First-principles data

Se on N's site in ScAl7N8 (Cm) (an ordered alloy, on the 2a site with 4 Al neighbours at a mean 1.94 Å) was studied in HSE06, where its Se–Al nearest-neighbour bond length for charge +1 equals 2.33 Å and its Se dopant offset from the lattice site at q = +1 equals 0.11 Å.